Relaxed structures from a DFT study of S on C's site next to a vacancy of Si in SiC (P63mc)

They can include metastable forms and reference structures, such as a clean host or a free molecule. Learned potentials proposed many of the starting structures, and made any amorphous part.

A periodic cell (C199SSi199, net moment 2 μB), relaxed in DD-r2SCAN (15.1% exact exchange):
399
Lattice="15.3472 0 0 -7.6736 13.291 0 0 0 20.0951" pbc="T T T"
Si 0.001 0.001 -0.002
Si 9.206 0.001 -0.002
Si -1.534 2.66 -0.002
Si 1.54 2.662 -0.001
Si 4.603 2.666 0.001
Si 7.667 2.662 -0.001
Si 10.741 2.66 -0.002
Si 3.074 5.313 0.004
Si 6.132 5.314 0
Si 4.603 7.968 -0.001
Si 3.069 10.632 -0.002
Si 6.138 10.632 -0.002
C 4.603 2.497 1.817
C 2.934 5.395 1.818
C 6.28 5.399 1.816
C 9.21 0 1.884
C 12.277 0 1.883
C 15.344 0 1.884
C 1.529 2.656 1.889
C 7.678 2.656 1.889
C 10.744 2.657 1.884
C 13.81 2.657 1.884
C -3.07 5.318 1.881
C -0.016 5.315 1.883
C 9.223 5.316 1.883
C -4.604 7.976 1.882
C -1.536 7.976 1.882
C 1.528 7.989 1.883
C 4.603 7.981 1.889
C 7.68 7.989 1.883
C -6.139 10.633 1.881
C -3.07 10.632 1.882
C -0.001 10.633 1.881
C 3.069 10.636 1.884
C 6.138 10.636 1.884
C -4.614 13.279 1.883
C -1.527 13.279 1.883
Si -0.001 1.773 2.508
Si 3.072 1.778 2.497
Si 6.134 1.778 2.497
Si 9.208 1.772 2.509
Si 12.277 1.771 2.509
Si -1.54 4.43 2.506
Si 1.543 4.433 2.495
Si 7.667 4.431 2.498
Si 10.747 4.43 2.507
Si -3.07 7.089 2.507
Si 0 7.088 2.504
Si 3.072 7.08 2.496
Si 6.135 7.085 2.497
Si 9.207 7.089 2.505
Si -4.605 9.747 2.507
Si -1.535 9.747 2.507
Si 4.603 9.748 2.509
Si 1.532 9.751 2.507
Si 7.675 9.752 2.507
Si -6.143 12.402 2.507
Si -3.07 12.406 2.504
Si 0.002 12.402 2.507
Si 3.07 12.406 2.509
Si 6.137 12.406 2.509
S 4.605 4.43 4.156
C 3.053 1.749 4.405
C 6.155 1.749 4.406
C -0.003 1.771 4.403
C 9.21 1.771 4.403
C 12.277 1.771 4.402
C -1.544 4.428 4.401
C 1.506 4.428 4.405
C 7.702 4.428 4.406
C 10.752 4.428 4.401
C -3.07 7.089 4.401
C -0.004 7.091 4.402
C 3.057 7.115 4.405
C 6.15 7.115 4.406
C 9.211 7.091 4.402
C -4.605 9.747 4.401
C -1.535 9.747 4.401
C 4.604 9.75 4.403
C 1.532 9.757 4.401
C 7.675 9.757 4.401
C -6.146 12.399 4.401
C -3.07 12.402 4.402
C 0.006 12.399 4.401
C 3.07 12.406 4.402
C 6.137 12.406 4.402
Si 12.277 0 5.022
Si 15.344 -0.001 5.022
Si 1.525 2.654 5.028
Si 7.682 2.653 5.029
Si 10.746 2.657 5.022
Si 13.809 2.657 5.022
Si -3.07 5.318 5.022
Si -0.028 5.32 5.022
Si 9.236 5.32 5.023
Si -4.601 7.977 5.021
Si -1.538 7.977 5.021
Si 1.518 7.997 5.022
Si 4.603 7.986 5.028
Si 7.689 7.998 5.023
Si -6.139 10.633 5.022
Si -3.07 10.63 5.021
Si -0.001 10.633 5.022
Si 3.069 10.637 5.022
Si 6.138 10.637 5.022
Si -4.616 13.266 5.022
Si -1.524 13.266 5.023
Si 1.537 13.29 5.022
Si 4.604 2.481 5.076
Si 2.915 5.406 5.075
Si 6.293 5.406 5.077
C -0.001 0 6.908
C 9.208 0 6.908
C 12.277 0 6.908
C 4.604 2.648 6.922
C -1.536 2.658 6.908
C 1.531 2.657 6.91
C 7.676 2.657 6.91
C 10.743 2.658 6.908
C -3.07 5.317 6.908
C -0.005 5.318 6.909
C 3.06 5.322 6.921
C 6.148 5.322 6.922
C 9.213 5.318 6.91
C -4.604 7.976 6.908
C -1.536 7.976 6.908
C 1.531 7.979 6.909
C 4.604 7.979 6.91
C 7.677 7.979 6.91
C -6.139 10.633 6.908
C -3.07 10.632 6.908
C -0.001 10.633 6.908
C 3.069 10.634 6.908
C 6.139 10.634 6.908
C -4.606 13.286 6.91
C -1.534 13.286 6.91
Si 1.532 0.882 7.539
Si 7.675 0.882 7.539
Si 10.743 0.886 7.537
Si 13.811 0.886 7.537
Si -0.006 3.545 7.539
Si 3.059 3.539 7.54
Si 6.148 3.539 7.54
Si 9.213 3.545 7.539
Si 12.277 3.545 7.537
Si -1.54 6.205 7.539
Si 4.604 6.214 7.54
Si 10.747 6.205 7.539
Si -3.07 8.861 7.537
Si -0.005 8.864 7.539
Si 3.066 8.865 7.539
Si 6.141 8.865 7.539
Si 9.212 8.864 7.539
Si -4.605 11.514 7.539
Si -1.535 11.514 7.539
Si 1.534 11.519 7.537
Si 4.604 11.52 7.537
Si 7.673 11.519 7.537
Si 4.604 0.866 7.554
Si 1.516 6.213 7.553
Si 7.691 6.213 7.554
C 1.534 0.886 9.427
C 4.604 0.883 9.433
C 7.673 0.886 9.427
C 10.743 0.886 9.426
C 13.812 0.886 9.426
C -0.001 3.545 9.427
C 3.069 3.545 9.424
C 6.138 3.545 9.424
C 9.208 3.545 9.427
C 12.277 3.545 9.426
C -1.536 6.204 9.428
C 1.531 6.205 9.433
C 4.604 6.203 9.424
C 7.676 6.205 9.434
C 10.744 6.204 9.428
C -3.07 8.861 9.427
C -0.002 8.862 9.428
C 3.068 8.861 9.427
C 6.139 8.861 9.427
C 9.209 8.862 9.428
C -4.605 11.518 9.428
C -1.535 11.518 9.428
C 1.534 11.519 9.426
C 4.604 11.519 9.426
C 7.673 11.519 9.426
Si 9.209 0 10.049
Si 12.277 0 10.049
Si 15.345 0 10.049
Si 1.532 2.658 10.049
Si 7.675 2.657 10.049
Si 10.744 2.658 10.049
Si 13.811 2.658 10.049
Si -3.07 5.317 10.05
Si 3.068 5.317 10.05
Si 4.604 7.977 10.049
Si -6.14 10.633 10.05
Si 0 10.633 10.05
Si 3.069 10.635 10.049
Si 6.138 10.635 10.049
Si 4.604 2.658 10.05
Si -0.004 5.316 10.052
Si 6.139 5.317 10.05
Si 9.212 5.316 10.052
Si -4.604 7.976 10.05
Si -1.536 7.976 10.05
Si 1.533 7.979 10.052
Si 7.675 7.979 10.052
Si -3.07 10.632 10.05
Si -4.607 13.288 10.052
Si -1.533 13.288 10.052
C -0.001 0 11.931
C 3.068 0 11.932
C 6.139 0 11.932
C 9.208 0 11.931
C 12.277 0 11.931
C -1.536 2.658 11.931
C 1.534 2.659 11.93
C 4.604 2.659 11.93
C 7.673 2.659 11.93
C 10.743 2.658 11.931
C -3.07 5.317 11.931
C -0.001 5.317 11.932
C 3.069 5.317 11.93
C 6.138 5.317 11.93
C 9.209 5.317 11.932
C -4.604 7.975 11.932
C -1.536 7.975 11.932
C 1.534 7.976 11.932
C 4.604 7.975 11.93
C 7.673 7.976 11.932
C -6.14 10.633 11.931
C -3.07 10.633 11.932
C 0 10.633 11.931
C 3.069 10.634 11.931
C 6.138 10.634 11.931
Si -0.001 1.772 12.561
Si 3.068 1.772 12.561
Si 6.139 1.772 12.561
Si 9.208 1.772 12.561
Si 12.277 1.772 12.561
Si -1.536 4.43 12.561
Si 1.534 4.431 12.561
Si 4.604 4.431 12.56
Si 7.673 4.431 12.561
Si 10.743 4.43 12.562
Si -3.07 7.089 12.562
Si -0.001 7.089 12.562
Si 3.069 7.09 12.561
Si 6.138 7.09 12.561
Si 9.208 7.089 12.562
Si -4.605 9.747 12.562
Si -1.535 9.747 12.562
Si 1.534 9.748 12.561
Si 4.604 9.748 12.561
Si 7.673 9.748 12.562
Si -6.141 12.405 12.562
Si -3.07 12.405 12.562
Si 0.001 12.405 12.562
Si 3.069 12.406 12.561
Si 6.138 12.406 12.561
C -0.001 1.772 14.449
C 3.068 1.773 14.447
C 6.138 1.773 14.447
C 9.208 1.772 14.449
C 12.277 1.772 14.45
C -1.536 4.43 14.448
C 1.534 4.431 14.447
C 4.603 4.431 14.446
C 7.673 4.431 14.447
C 10.743 4.43 14.448
C -3.07 7.089 14.449
C -0.001 7.089 14.449
C 3.069 7.089 14.447
C 6.138 7.089 14.447
C 9.208 7.089 14.449
C -4.605 9.747 14.449
C -1.535 9.747 14.449
C 1.534 9.748 14.448
C 4.604 9.748 14.449
C 7.673 9.748 14.448
C -6.141 12.405 14.448
C -3.07 12.405 14.449
C 0.001 12.405 14.448
C 3.069 12.406 14.45
C 6.138 12.406 14.45
Si -0.001 0.001 15.072
Si 3.068 0 15.07
Si 6.139 0 15.07
Si 9.208 0.001 15.072
Si 12.277 0 15.072
Si -1.535 2.658 15.072
Si 1.534 2.659 15.071
Si 4.603 2.659 15.071
Si 7.673 2.659 15.071
Si 10.742 2.658 15.072
Si -3.07 5.316 15.071
Si -0.001 5.316 15.07
Si 3.069 5.317 15.071
Si 6.138 5.317 15.071
Si 9.208 5.316 15.07
Si -4.605 7.975 15.071
Si -1.535 7.975 15.071
Si 1.535 7.976 15.07
Si 4.603 7.975 15.071
Si 7.672 7.976 15.07
Si -6.14 10.634 15.071
Si -3.07 10.633 15.071
Si 0 10.634 15.071
Si 3.069 10.633 15.072
Si 6.138 10.633 15.072
C 3.066 -0.001 16.949
C 6.14 -0.001 16.949
C 4.603 2.658 16.949
C -0.003 5.315 16.949
C 3.068 5.317 16.949
C 6.139 5.317 16.949
C 9.21 5.315 16.949
C 1.534 7.978 16.949
C 7.673 7.978 16.949
C -0.001 0.001 16.955
C 9.208 0.001 16.955
C 12.277 0 16.955
C -1.535 2.658 16.955
C 1.533 2.658 16.952
C 7.673 2.658 16.952
C 10.742 2.658 16.955
C -3.07 5.316 16.953
C -4.605 7.975 16.953
C -1.535 7.975 16.953
C 4.603 7.976 16.952
C -6.14 10.633 16.953
C -3.07 10.633 16.953
C 0 10.633 16.953
C 3.069 10.633 16.955
C 6.138 10.633 16.955
Si 1.535 0.888 17.583
Si 4.603 0.883 17.577
Si 7.672 0.888 17.583
Si 10.742 0.887 17.584
Si 13.812 0.887 17.584
Si 0.001 3.545 17.583
Si 3.069 3.545 17.583
Si 6.138 3.545 17.583
Si 9.206 3.545 17.583
Si 12.277 3.545 17.583
Si -1.535 6.202 17.582
Si 1.531 6.205 17.577
Si 4.603 6.202 17.583
Si 7.676 6.205 17.576
Si 10.742 6.202 17.582
Si -3.07 8.861 17.582
Si 0 8.861 17.582
Si 3.069 8.86 17.583
Si 6.138 8.86 17.583
Si 9.207 8.861 17.582
Si -4.605 11.52 17.582
Si -1.535 11.52 17.582
Si 1.534 11.519 17.583
Si 4.603 11.519 17.584
Si 7.673 11.519 17.583
C 1.534 0.887 19.473
C 4.603 0.879 19.453
C 7.672 0.887 19.474
C 10.742 0.887 19.474
C 13.812 0.887 19.474
C 0 3.545 19.473
C 3.068 3.544 19.465
C 6.139 3.544 19.466
C 9.207 3.545 19.474
C 12.277 3.544 19.473
C -1.536 6.203 19.471
C 1.528 6.207 19.452
C 4.603 6.204 19.465
C 7.679 6.207 19.453
C 10.743 6.203 19.471
C -3.07 8.861 19.471
C -0.001 8.862 19.471
C 3.069 8.861 19.474
C 6.138 8.861 19.474
C 9.208 8.862 19.471
C -4.605 11.518 19.471
C -1.535 11.519 19.471
C 1.534 11.52 19.473
C 4.603 11.519 19.474
C 7.673 11.519 19.473
Si 3.073 0.002 20.09
Si 6.134 0.002 20.09
Si 12.277 0 20.093
Si -3.07 5.318 20.091
Si 0.003 5.32 20.091
Si 9.204 5.32 20.09
Si -4.605 7.975 20.091
Si -1.535 7.975 20.091
Si 1.533 7.97 20.091
Si 7.674 7.971 20.09
Si -6.139 10.633 20.091
Si -3.07 10.634 20.091
Si -0.002 10.633 20.091

A periodic cell (C199SSi199, charge -1, net moment 1 μB), relaxed in DD-r2SCAN (15.1% exact exchange):
399
Lattice="15.3472 0 0 -7.6736 13.291 0 0 0 20.0951" pbc="T T T"
Si 9.207 0.001 -0.001
Si 7.673 2.66 -0.001
Si 10.742 2.659 -0.001
Si -3.071 5.318 0
Si 6.14 5.317 0
Si 9.208 5.317 0
Si -4.605 7.975 0
Si -1.536 7.975 -0.001
Si 4.606 7.974 -0.001
Si 7.674 7.974 0
Si -6.139 10.631 -0.001
Si -3.07 10.632 -0.002
Si -0.001 10.633 -0.001
Si 3.07 10.632 -0.001
Si 6.14 10.631 -0.001
C 6.141 -0.001 1.88
C 9.209 0 1.883
C 12.277 -0.001 1.881
C -1.535 2.658 1.88
C 1.537 2.657 1.876
C 4.608 2.659 1.877
C 7.676 2.659 1.882
C 10.742 2.659 1.883
C -3.07 5.317 1.884
C 0 5.317 1.88
C 3.072 5.317 1.879
C 6.141 5.317 1.883
C 9.209 5.316 1.885
C -4.604 7.974 1.885
C -1.535 7.975 1.883
C 1.536 7.976 1.881
C 4.606 7.975 1.882
C 7.674 7.974 1.885
C -6.138 10.631 1.883
C -3.068 10.631 1.882
C 0 10.633 1.883
C 3.07 10.632 1.883
C 6.139 10.631 1.883
C -7.673 13.288 1.879
C -4.602 13.288 1.877
Si 0.002 1.77 2.501
Si 3.075 1.77 2.5
Si 6.142 1.771 2.508
Si 9.208 1.772 2.512
Si 12.277 1.77 2.506
Si -1.534 4.43 2.506
Si 1.538 4.43 2.503
Si 4.606 4.43 2.511
Si 7.674 4.43 2.514
Si 10.743 4.43 2.513
Si -3.069 7.089 2.513
Si 0.002 7.09 2.506
Si 3.071 7.09 2.509
Si 6.139 7.088 2.514
Si 9.209 7.088 2.514
Si -4.603 9.747 2.513
Si -1.534 9.747 2.512
Si 1.535 9.747 2.511
Si 4.605 9.746 2.512
Si 7.674 9.746 2.513
Si -6.137 12.404 2.508
Si -3.067 12.404 2.508
Si 0 12.405 2.511
Si 3.069 12.404 2.511
Si 6.139 12.403 2.508
C 0.002 1.77 4.387
C 3.081 1.765 4.38
C 6.146 1.769 4.393
C 9.21 1.771 4.402
C 12.275 1.768 4.395
C -1.534 4.43 4.397
C 1.538 4.43 4.388
C 4.606 4.429 4.397
C 7.675 4.43 4.403
C 10.745 4.43 4.404
C -3.068 7.088 4.404
C 0.002 7.092 4.396
C 3.071 7.092 4.394
C 6.14 7.088 4.403
C 9.21 7.088 4.404
C -4.603 9.746 4.403
C -1.533 9.745 4.402
C 1.536 9.748 4.4
C 4.605 9.747 4.401
C 7.675 9.746 4.403
C -6.137 12.404 4.396
C -3.063 12.401 4.394
C 0.002 12.404 4.4
C 3.069 12.404 4.4
C 6.137 12.403 4.395
Si 6.141 0 5.023
Si 9.209 -0.001 5.024
Si 1.554 2.65 4.994
Si 4.611 2.654 5.02
Si 7.674 2.657 5.026
Si 10.743 2.657 5.023
Si 13.81 2.65 4.998
Si -3.068 5.316 5.023
Si 0.007 5.322 5
Si 3.072 5.32 5.021
Si 6.137 5.314 5.03
Si 9.207 5.316 5.026
Si -4.604 7.975 5.026
Si -1.532 7.975 5.023
Si 1.54 7.976 5.021
Si 4.605 7.974 5.026
Si 7.673 7.974 5.027
Si -6.138 10.634 5.025
Si -3.067 10.633 5.024
Si 0.002 10.633 5.024
Si 3.071 10.632 5.023
Si 6.139 10.632 5.024
Si -4.596 13.288 5.013
Si 4.604 13.287 5.02
Si 7.671 13.288 5.013
C 9.209 -0.001 6.907
C 4.614 2.647 6.883
C 1.56 2.65 6.863
C 7.677 2.658 6.907
C 10.747 2.657 6.907
C 13.808 2.65 6.891
C -3.065 5.315 6.912
C 0.005 5.322 6.891
C 3.066 5.327 6.886
C 6.137 5.314 6.91
C 9.21 5.316 6.909
C -4.602 7.974 6.909
C -1.53 7.972 6.908
C 1.535 7.978 6.905
C 4.606 7.976 6.907
C 7.675 7.974 6.909
C -6.137 10.635 6.909
C -3.066 10.631 6.906
C 0.001 10.633 6.907
C 3.069 10.634 6.906
C 6.14 10.633 6.906
C -4.593 13.287 6.885
C -1.531 13.289 6.905
C 4.603 13.29 6.905
C 7.667 13.289 6.889
Si 0.024 3.53 7.365
Si 1.544 0.88 7.509
Si 4.604 0.892 7.534
Si 7.673 0.887 7.538
Si 10.741 0.883 7.537
Si 13.813 0.875 7.529
Si 6.131 3.538 7.55
Si 9.207 3.543 7.538
Si 12.278 3.542 7.533
Si -1.53 6.201 7.534
Si 1.55 6.204 7.531
Si 4.598 6.198 7.549
Si 7.669 6.2 7.541
Si 10.742 6.203 7.539
Si -3.067 8.862 7.537
Si 0.004 8.863 7.537
Si 3.074 8.861 7.537
Si 6.139 8.861 7.539
Si 9.208 8.863 7.539
Si -4.6 11.525 7.539
Si -1.533 11.522 7.538
Si 1.535 11.519 7.537
Si 4.604 11.516 7.536
Si 7.674 11.523 7.539
Si 3.102 3.555 7.571
C 1.531 0.672 9.338
C 3.214 3.63 9.342
C 4.61 0.891 9.42
C 7.677 0.886 9.427
C 10.738 0.883 9.428
C 13.789 0.865 9.426
C 6.169 3.536 9.433
C 9.216 3.545 9.427
C 12.268 3.543 9.428
C -1.531 6.204 9.429
C 1.551 6.229 9.423
C 4.614 6.235 9.433
C 7.678 6.205 9.428
C 10.749 6.202 9.429
C -3.066 8.859 9.427
C 0.003 8.866 9.428
C 3.076 8.871 9.426
C 6.145 8.868 9.427
C 9.211 8.863 9.428
C -4.592 11.512 9.427
C -1.532 11.521 9.427
C 1.535 11.52 9.427
C 4.599 11.512 9.427
C 7.664 11.512 9.428
S 0.239 3.39 9.522
Si 6.132 0.01 10.046
Si 4.564 2.688 10.029
Si 7.675 2.661 10.05
Si 3.089 5.269 10.035
Si 6.133 5.31 10.043
Si 9.207 5.317 10.049
Si -4.604 7.977 10.049
Si 7.675 7.976 10.048
Si -6.135 10.64 10.048
Si -3.065 10.636 10.05
Si -0.002 10.639 10.05
Si 3.085 0.016 10.058
Si 9.201 -0.001 10.05
Si 13.685 2.574 10.119
Si 10.725 2.654 10.054
Si -3.07 5.318 10.059
Si 0.028 5.466 10.119
Si -1.534 7.991 10.053
Si 1.549 7.992 10.051
Si 4.612 7.98 10.051
Si 3.067 10.633 10.05
Si 6.138 10.63 10.052
Si 4.585 13.271 10.054
Si 7.666 13.288 10.07
C 3.067 0.005 11.935
C 6.136 0.003 11.931
C 9.205 0 11.935
C 15.338 0.001 11.943
C 4.598 2.661 11.928
C 7.673 2.658 11.935
C 10.737 2.656 11.937
C -3.072 5.318 11.937
C 3.067 5.317 11.931
C 6.137 5.318 11.932
C 9.207 5.317 11.933
C -4.605 7.977 11.933
C -1.535 7.98 11.936
C 1.535 7.98 11.936
C 4.603 7.98 11.936
C 7.673 7.977 11.932
C -6.141 10.636 11.933
C -3.07 10.636 11.934
C -0.001 10.636 11.934
C 3.067 10.634 11.934
C 6.135 10.634 11.936
C 4.597 13.289 11.938
C 13.793 2.651 11.961
C -0.001 5.332 11.959
C 1.517 2.656 12.096
Si 3.025 1.804 12.542
Si 0.039 1.788 12.573
Si 6.12 1.782 12.553
Si 9.198 1.773 12.565
Si 12.263 1.766 12.584
Si -1.537 4.432 12.57
Si 1.547 4.382 12.559
Si 4.593 4.424 12.553
Si 7.666 4.43 12.558
Si 10.738 4.431 12.564
Si -3.071 7.093 12.563
Si 0.002 7.101 12.582
Si 3.07 7.076 12.557
Si 6.135 7.086 12.558
Si 9.206 7.09 12.56
Si 1.534 9.749 12.564
Si 4.603 9.746 12.564
Si 7.673 9.75 12.559
Si -4.606 9.753 12.559
Si -1.538 9.754 12.563
Si -6.138 12.417 12.559
Si -3.079 12.417 12.559
Si -0.008 12.41 12.561
Si 3.063 12.404 12.565
Si 6.14 12.407 12.567
C 6.14 1.773 14.45
C -0.03 1.758 14.479
C 3.088 1.761 14.466
C 9.205 1.773 14.455
C 12.266 1.77 14.465
C -1.534 4.43 14.458
C 4.601 4.431 14.453
C 7.672 4.432 14.451
C 10.741 4.431 14.453
C 1.533 4.458 14.472
C -3.07 7.09 14.453
C -0.003 7.097 14.463
C 3.069 7.094 14.452
C 6.138 7.09 14.451
C 9.207 7.09 14.451
C -4.606 9.748 14.451
C -1.537 9.749 14.453
C 1.533 9.749 14.454
C 4.602 9.748 14.454
C 7.672 9.748 14.451
C -6.142 12.409 14.454
C -3.069 12.404 14.452
C -0.002 12.406 14.452
C 3.065 12.405 14.455
C 6.132 12.401 14.457
Si 1.534 2.658 15.032
Si 3.072 0.009 15.072
Si 6.135 0.004 15.068
Si 9.204 0.001 15.072
Si 15.34 0.003 15.079
Si 4.599 2.654 15.07
Si 7.668 2.659 15.069
Si 10.737 2.658 15.077
Si 13.81 2.651 15.082
Si -3.068 5.316 15.073
Si 0.007 5.319 15.078
Si 3.065 5.319 15.074
Si 6.132 5.315 15.068
Si 9.204 5.317 15.07
Si -4.606 7.977 15.07
Si -1.537 7.979 15.075
Si 1.538 7.976 15.074
Si 4.602 7.974 15.069
Si 7.671 7.976 15.069
Si -6.141 10.639 15.069
Si -3.072 10.637 15.07
Si -0.002 10.635 15.071
Si 3.068 10.633 15.073
Si 6.136 10.633 15.072
Si 4.601 13.288 15.077
C 1.533 2.659 16.946
C 6.137 0.001 16.955
C 9.207 0.001 16.957
C 12.276 -0.001 16.961
C 4.607 2.661 16.96
C 7.672 2.66 16.956
C 10.74 2.66 16.96
C 13.806 2.661 16.966
C -0.005 5.32 16.964
C 3.072 5.32 16.962
C 6.139 5.318 16.956
C 9.207 5.318 16.956
C 12.275 5.318 16.958
C -4.605 7.975 16.956
C -1.537 7.976 16.959
C 1.534 7.976 16.959
C 4.604 7.975 16.957
C 7.673 7.975 16.955
C -3.071 10.633 16.956
C -0.001 10.634 16.957
C 3.068 10.633 16.958
C 6.138 10.632 16.958
C 9.207 10.632 16.956
C -4.605 13.287 16.961
C 7.672 13.286 16.965
Si 1.534 0.89 17.577
Si 4.601 0.888 17.581
Si 7.671 0.888 17.582
Si 10.741 0.887 17.585
Si 13.813 0.887 17.585
Si 0.003 3.543 17.579
Si 3.066 3.543 17.576
Si 6.137 3.546 17.583
Si 9.205 3.545 17.584
Si 12.276 3.546 17.587
Si -1.536 6.203 17.586
Si 1.535 6.201 17.583
Si 4.604 6.202 17.584
Si 7.672 6.203 17.582
Si 10.741 6.204 17.583
Si -3.071 8.862 17.584
Si -0.001 8.861 17.584
Si 3.07 8.86 17.584
Si 6.138 8.86 17.583
Si 9.207 8.862 17.582
Si -4.606 11.52 17.583
Si -1.537 11.521 17.582
Si 1.533 11.519 17.584
Si 4.604 11.518 17.585
Si 7.674 11.518 17.586
C 1.535 0.886 19.471
C 4.605 0.886 19.473
C 7.674 0.887 19.473
C 10.742 0.887 19.475
C 13.811 0.886 19.475
C 0 3.544 19.473
C 3.07 3.545 19.471
C 6.141 3.546 19.474
C 9.208 3.546 19.475
C 12.275 3.546 19.477
C -1.537 6.204 19.476
C 1.535 6.203 19.474
C 4.606 6.204 19.475
C 7.674 6.203 19.474
C 10.742 6.203 19.475
C -3.071 8.86 19.474
C -0.001 8.861 19.474
C 3.07 8.861 19.475
C 6.14 8.86 19.474
C 9.208 8.86 19.474
C -4.605 11.516 19.474
C -1.535 11.519 19.473
C 1.534 11.519 19.475
C 4.604 11.518 19.475
C 7.674 11.516 19.476
Si 0.001 -0.001 20.09
Si 3.069 -0.001 20.089
Si 6.138 0 20.092
Si 12.277 0 20.093
Si -1.535 2.659 20.09
Si 1.536 2.658 20.088
Si 4.605 2.659 20.089
Si 0 5.316 20.09
Si 3.071 5.316 20.09
Si 1.535 7.975 20.092
